{"compound": "amorphous InZnO_x (In/Zn = 1/3)", "system": "O atom (bonded to 1 In and 4 Zn; to 1 In and 3 Zn without the defect; 3.57 Å from the defect) at an O vacancy holding two H (charge +2; as one H on metal and a hydroxyl; the missing O was bonded to 2 In and 2 Zn; nearest metals Zn at 1.8 Å, Zn at 2.3 Å, In at 2.5 Å, In at 2.6 Å and Zn at 2.8 Å)", "method": "r2SCAN meta-GGA", "remark": "not checked against measurements; a learned potential made the glass; without the cell's charged background, about 0.2 eV higher per unit of positive charge; with the core hole its sign may differ", "initial-state O 1s binding-energy shift (relative to its element's mean in the defect-free film) [eV]": 0.41, "initial-state O 1s binding-energy shift (relative to the same atom without the defect) [eV]": 0.22}
{"compound": "Si-I", "system": "complex of substitutional tin and a lattice vacancy, net magnetization 1 μB (q = -1), 0 μB (q = -2)", "method": "DD-r2SCAN", "remark": "it has rearranged away from the named sites", "mass-weighted displacement ΔQ between the charge states (-1/-2) [amu^½ Å]": 0.81, "largest displacement of an atom between the charge states (-1/-2) [Å]": 0.05}
{"compound": "gaseous PtCl2(cod)", "system": "cod: 1,5-cyclooctadiene", "method": "PBE0-D3(BJ)", "Pt-Cl distance (centre to ligand) [Å]": 2.287, "shortest Pt-C distance (centre to ligand) [Å]": 2.140, "longest Pt-C distance (centre to ligand) [Å]": 2.153, "intrinsic atomic orbital charge on the central Pt [e]": 0.87, "Bader charge on the central Pt [e]": 0.64}
{"compound": "a-SiO2 with F at an areal density of 4.1 × 10¹⁴ cm⁻²", "system": "etch step (*O)2SiF2 + H(g) → (*O)SiHF2 + *O• (H• breaking the Si-O back bond, from the Si side), initial bonds (Å) of one Si at the site: F 1.56, F 1.58, O 1.60, O 1.61, bond broken: 1.60 Å, cell area: 1.45 nm²", "method": "HSE06-D3(BJ)//r2SCAN+rVV10", "remark": "this method missed its lab check on barriers; a lower path may exist; one patch of a glass that a learned potential made; one site of one small amorphous model; semilocal DFT tends to lower or remove radicals' barriers; the surface is metastable, as it has a lower form", "activation barrier (from the adsorbed state) [eV]": 2.59, "transition-state energy (relative to the separated reactants) [eV]": 2.58, "reverse barrier [eV]": 0.63, "overall barrier (largest rise from any state to a later one) [eV]": 2.59}
{"compound": "an O vacancy near the interface of orthorhombic Hf0.5Zr0.5O2(100) on amorphous SiO2", "system": "0.3 Å into the orthorhombic Hf0.5Zr0.5O2 from interface 2, at a site bonded to 1 Hf + 1 Si + 1 Zr", "method": "HISS", "remark": "one site in one model; the same calculation in HSE06 missed its lab check", "effective correlation energy U (charge -1) [eV]": 0.44}
{"compound": "beta-Si3N4", "space_group": "P63/m", "system": "substitutional phosphorus on the nitrogen site, ground-state structure at each charge state q", "method": "HSE06 hybrid DFT", "remark": "its two charges lie on unlike sites or axes; not checked against measurements", "transition level above the valence band top at a hydrostatic volume change of -1.5% (+2/0) [eV]": 1.585, "transition level above the valence band top at a hydrostatic volume change of +1.5% (+2/0) [eV]": 1.623, "transition level above the valence band top at -2% biaxial strain in the (001) plane (+2/0) [eV]": 1.269, "transition level above the valence band top at +2% biaxial strain in the (001) plane (+2/0) [eV]": 1.965, "transition level above the valence band top at -1% strain under uniaxial stress along [100] in the most favourable orientation (+2/0) [eV]": 1.484, "transition level above the valence band top at +1% strain under uniaxial stress along [100] in the most favourable orientation (+2/0) [eV]": 1.597}
{"compound": "D022 Al3Ta", "space_group": "I4/mmm", "system": "D0_22 structure", "method": "RPBE", "remark": "not checked against measurements", "Fermi surface area summed over both spins [Å⁻²]": 5.68, "mean Fermi velocity [×10⁵ m/s]": 4.34, "density of states at the Fermi level [states/(eV atom)]": 0.212}
{"compound": "cyclo[CH(SiH2)CHCHCHCH]* → Cp(ads) + SiH2* on the Si-terminated (10-12) surface of NbSi2", "method": "RPBE//rev-vdW-DF2", "remark": "not checked against measurements", "reaction energy (each species adsorbed separately) [eV]": -0.04}
{"compound": "[Cu(H2O)6]²⁺ + C6H4NO2⁻ = [Cu(C6H4NO2)(H2O)4]⁺ + 2 H2O (aqueous)", "system": "ligand, in any protonation state: picolinate", "method": "LC-ωPBE-D3(BJ)/SMD//B3LYP-D4 with no outer waters", "remark": "the same calculation in ωB97M-V/SMD missed its lab check; the method's mean absolute error on like measurements is 8.8 log units", "log10 of the binding constant at 25 °C": 19.3}
{"compound": "amorphous InGaZnO4 cooled from the melt at 3 K/ps", "system": "In atom (bonded to 5 O at 2.07 to 2.16 Å), melt-quench model no. 2, without defects", "method": "r2SCAN with semicore states", "remark": "such values missed their lab check, which had only other elements; a learned potential made the glass", "quadrupole coupling C_Q of ¹¹⁵In [MHz]": 173}
{"compound": "vacant O site in amorphous In–Ga–Zn oxide (In:Ga:Zn = 1:3:2)", "system": "averaged over 3 O sites, each coordinated by 1 In, 1 Ga and 2 Zn", "method": "HSE06 hybrid DFT", "remark": "a learned potential made the glass; probably too shallow; leaves out levels buried in the valence band", "filled Kohn-Sham defect level relative to the conduction band minimum (charge 0) [eV]": -1.76}
{"compound": "H-covered Si(001)-2×1, with one Sn atom just under the site", "system": "reaction H* + H* → H2(g) (recombinative desorption) at neighbouring atoms of two dimers in one row (Si-H and Si-H), 2.36 nm² cell", "method": "transition-state theory on r2SCAN+rVV10", "remark": "this method missed its lab check on barriers", "log10 of the rate constant of crossing the barrier in s⁻¹ (400 °C)": -2.4, "log10 of the rate constant of crossing the barrier in s⁻¹ (600 °C)": 1.6, "log10 of the rate constant of crossing the barrier in s⁻¹ (800 °C)": 4.1, "log10 of the rate constant of crossing the barrier in s⁻¹ (1000 °C)": 5.8}